Calculated properties

Within DFT (r2SCAN), layered hexagonal (held flat) AlN with Mg on 16.7% of the cation sites and Si on 16.7% of the cation sites (clamped to the wurtzite phase's (0001) plane at +2% biaxial strain, one quasi-random Al32Mg8Si8N48 cell) (remark: the same calculation in HSE06 missed its lab check) is found to have a calculated energy gap (counting any defect levels) of 3.52 eV.

Within LC-ωPBE-D3(BJ)/SMD//B3LYP-D4, aqueous Si-Ge scission with OH⁻ as the etching species (Si(GeH$_3$)(OH)F-GeH$_3$ cluster for SiGe) (3 additional explicit H₂O, etchant at 1 mol L⁻¹, associative reaction path) (remark: this method missed its lab check; ωB97M-V's barriers for Ge and SiGe are far above those from measured etch rates) is found to have a Gibbs free energy barrier at 25 °C (largest rise from the reactants or any preceding minimum) of 41.9 kJ/mol and a lg(k/s⁻¹) per bond from Eyring theory at 25 °C and c(etchant) = 1 mol/L of 5.5.

Si2N2O (Cmc21) (sinoite structure, axes c < b < a, in shear on (001) along [010], other stresses relaxed) was studied in DFT (PBEsol), where its true shear stress at a shear strain of 21% equals 21.0 GPa, its true shear stress at a shear strain of 21.9% equals 20.9 GPa, its true shear stress at a shear strain of 22.3% equals 20.9 GPa, its true shear stress at a shear strain of 22.8% equals 20.2 GPa and its true shear stress at a shear strain of 24.5% equals 6.41 GPa.

Within harmonic transition-state theory on optB88-vdW//rev-vdW-DF2, the reaction AlCl2* → AlCl* + Cl* on Al-terminated D023-ZrAl3(110) (remark: the same calculation in rev-vdW-DF2 missed its lab check on barriers) is found to have a log10 of the forward rate constant in s⁻¹ at 200 °C of 9.9, a log10 of the forward rate constant in s⁻¹ at 300 °C of 10.4, a log10 of the forward rate constant in s⁻¹ at 400 °C of 10.7 and a log10 of the reverse rate coefficient in s⁻¹ per surface site at 300 °C, for unit coverages of the reacting species of 11.3.